With r²SCAN, we obtain for Vac$_{\mathrm{V}}^{×}$ in C2 Ta1 V1 (P4/mmm) (32-atom supercell) a mean outward shift of the defect site's first shell of neighbours of 0.055 Å and a largest shift of a host atom of 0.140 Å.
Calculations on a neutral O vacancy (next to 3 Ga and 1 Mg) in inverse spinel MgGa2O4 (Imma) (28-atom cell) with GGA-PBEsol yield a mean outward shift of the defect site's first shell of neighbours of -0.031 Å and a largest shift of a host atom of 0.255 Å.
Calculations on a neutral O vacancy (next to 1 Mg and 2 Si) in MgZnSi2O6 (R3) (40-atom cell) with GGA-PBEsol yield a mean outward shift of the defect site's first shell of neighbours of -0.083 Å and a largest shift of a host atom of 0.152 Å.
With GGA-PBE, we obtain for V$_{\mathrm{N}}^{×}$ (3-fold site) in C1 N4 Si2 (Aea2) (28-atom supercell) a mean outward shift of the defect site's first shell of neighbours of -0.065 Å and a largest shift of a host atom of 0.499 Å.
With GGA-PBE, we obtain for V$_{\mathrm{Tl}}^{×}$ (7-fold site) in Cl2 I1 Tl3 (P$\bar{6}$m2) (24-atom supercell) a mean outward shift of the defect site's first shell of neighbours of 0.000 Å and a largest shift of a host atom of 0.591 Å.
With GGA-PBEsol, we obtain for Ga$_{\mathrm{Al}}^{×}$ (site 2 of 3) in ordered Al$_{1.5}$Ga$_{0.5}$O$_3$ (R3) (40-atom supercell) a mean outward shift of the defect site's first shell of neighbours of 0.050 Å and a largest shift of a host atom of 0.063 Å.
Calculations on V$_{\mathrm{Al}}^{×}$ in galaxite (MnAl$_2$O$_4$) (28-atom supercell) with r²SCAN yield a mean outward shift of the defect site's first shell of neighbours of 0.249 Å and a largest shift of a host atom of 0.359 Å.
Calculations on a neutral Al vacancy (site 1 of 2) in Pd3Li3Al2 (Pmm2) (32-atom cell) with GGA-PBE yield a mean outward shift of the defect site's first shell of neighbours of -0.040 Å and a largest shift of a host atom of 0.273 Å.
With GGA-PBEsol, we obtain for La$_{\mathrm{Y}}^{×}$ (4-fold site) in La1 Lu1 O6 Y2 (P3m1) (30-atom supercell) a mean outward shift of the defect site's first shell of neighbours of 0.078 Å and a largest shift of a host atom of 0.084 Å.
With r²SCAN, we obtain for Na$_{\mathrm{Ga}}^{×}$ in Ga1 Na1 Se2 (I4/mcm) (32-atom supercell) a mean outward shift of the defect site's first shell of neighbours of 0.296 Å and a largest shift of a host atom of 0.320 Å.
Calculations on Nb$_{\mathrm{Ta}}^{×}$ (5-fold site) in Nb1 O5 Ta1 (Pmm2) (28-atom supercell) with GGA-PBE yield a mean outward shift of the defect site's first shell of neighbours of -0.008 Å and a largest shift of a host atom of 0.013 Å.
Calculations on a neutral Mn vacancy in Cu2Sb-type MnAlGe (P4/nmm) (24-atom cell) with GGA-PBEsol yield a mean outward shift of the defect site's first shell of neighbours of -0.037 Å and a largest shift of a host atom of 0.120 Å.
With GGA-PBEsol, we obtain for Ti$_{\mathrm{Al}}^{×}$ (next to 2 Al, 6 Ga and 4 Ti) in Al1 Ga1 Ti1 (I4$_1$md) (24-atom supercell) a mean outward shift of the defect site's first shell of neighbours of -0.002 Å and a largest shift of a host atom of 0.079 Å.
With GGA-PBE, we obtain for V$_{\mathrm{Si}}^{×}$ (next to 1 Co and 3 Ni) in Co1 Ni4 Si10 (Immm) (30-atom supercell) a mean outward shift of the defect site's first shell of neighbours of 0.053 Å and a largest shift of a host atom of 0.080 Å.
Calculations on V$_{\mathrm{N}}^{×}$ in N1 W1 (P6$_3$/mmc) (32-atom supercell) with GGA-PBEsol yield a mean outward shift of the defect site's first shell of neighbours of -0.030 Å and a largest shift of a host atom of 0.042 Å.
Calculations on a neutral O vacancy (next to 2 Zr) in Ba2ZrTiO6 (P4mm) (30-atom cell) with GGA-PBE yield a mean outward shift of the defect site's first shell of neighbours of 0.039 Å and a largest shift of a host atom of 0.074 Å.
With r²SCAN, we obtain for V$_{\mathrm{B}}^{×}$ in B2 La1 Rh3 (P6/mmm) (36-atom supercell) a mean outward shift of the defect site's first shell of neighbours of 0.124 Å and a largest shift of a host atom of 0.149 Å.
With r²SCAN, we obtain for V$_{\mathrm{C}}^{×}$ (next to 6 Ta) in C3 Nb1 Ta2 (P$\bar{3}$m1) (24-atom supercell) a mean outward shift of the defect site's first shell of neighbours of 0.021 Å and a largest shift of a host atom of 0.039 Å.
With PBE+D3(BJ), we obtain for V$_{\mathrm{Mo}}^{×}$ in ordered W$_{0.5}$Mo$_{0.5}$S$_{1.5}$Se$_{0.5}$ (P3m1) (24-atom supercell) a mean outward shift of the defect site's first shell of neighbours of -0.053 Å and a largest shift of a host atom of 0.097 Å.
Calculations on a neutral Sb-on-Bi antisite in BiSbSTe2 (R3m) (35-atom cell) with PBE+D3(BJ) yield a mean outward shift of the defect site's first shell of neighbours of -0.049 Å and a largest shift of a host atom of 0.079 Å.
Calculations on As$_{\mathrm{In}}^{×}$ (next to 3 As and 1 P) in As2 In3 P1 (P3m1) (24-atom supercell) with GGA-PBE yield a mean outward shift of the defect site's first shell of neighbours of -0.040 Å and a largest shift of a host atom of 0.088 Å.
With r²SCAN, we obtain for a neutral P-on-B antisite (next to 2 N) in B3NP2 (Imm2) (30-atom cell) (remark: doubtful: the result may have an error that comes from the set-up or the analysis) a mean outward shift of the defect site's first shell of neighbours of 0.416 Å.
Calculations on V$_{\mathrm{Pt}}^{×}$ (site 2 of 3) in Co1 Pt3 Si4 (Pm) (32-atom supercell) with GGA-PBE yield a mean outward shift of the defect site's first shell of neighbours of -0.127 Å and a largest shift of a host atom of 0.303 Å.
With GGA-PBE, we obtain for V$_{\mathrm{Ag}}^{×}$ in Ag1 Al2 Cu1 (P2/m) (32-atom supercell) a mean outward shift of the defect site's first shell of neighbours of -0.052 Å and a largest shift of a host atom of 0.092 Å.
With GGA-PBEsol, we obtain for Ge$_{\mathrm{Si}}^{×}$ (site 2 of 4) in Ge2 Si1 (P3m1) (36-atom supercell) a mean outward shift of the defect site's first shell of neighbours of 0.039 Å and a largest shift of a host atom of 0.042 Å.
With GGA-PBEsol, we obtain for V$_{\mathrm{O}}^{×}$ in Mn1 O1 (R$\bar{3}$m) (28-atom supercell) a mean outward shift of the defect site's first shell of neighbours of -0.112 Å and a largest shift of a host atom of 0.114 Å.
Calculations on As$_{\mathrm{In}}^{×}$ (site 2 of 3) in Al1 As7 In6 (I$\bar{4}$m2) (28-atom supercell) with GGA-PBEsol yield a mean outward shift of the defect site's first shell of neighbours of -0.031 Å and a largest shift of a host atom of 0.032 Å.
Calculations on V$_{\mathrm{O}}^{×}$ in cubic perovskite BaZrO$_3$ (40-atom supercell) with GGA-PBE yield a mean outward shift of the defect site's first shell of neighbours of 0.042 Å and a largest shift of a host atom of 0.051 Å.
Calculations on V$_{\mathrm{Si}}^{×}$ (site 3 of 3) in Nb3 Si8 W1 (Immm) (36-atom supercell) with GGA-PBE yield a mean outward shift of the defect site's first shell of neighbours of 0.020 Å and a largest shift of a host atom of 0.088 Å.
Calculations on V$_{\mathrm{Si}}^{×}$ (site 3 of 4) in ordered Ge$_{0.5}$Si$_2$Sn$_{0.5}$C$_2$ (P3m1) (30-atom supercell) with GGA-PBE yield a mean outward shift of the defect site's first shell of neighbours of 0.276 Å and a largest shift of a host atom of 0.401 Å.
Calculations on V$_{\mathrm{Zn}}^{×}$ (site 1 of 2) in Mg1 O3 Zn2 (P6$_3$mc) (48-atom supercell) with r²SCAN yield a mean outward shift of the defect site's first shell of neighbours of 0.187 Å and a largest shift of a host atom of 0.208 Å.
Calculations on V$_{\mathrm{C}}^{×}$ (site 3 of 3) in C3 Ta1 Ti1 W1 (Imm2) (30-atom supercell) with GGA-PBEsol yield a mean outward shift of the defect site's first shell of neighbours of 0.083 Å and a largest shift of a host atom of 0.099 Å.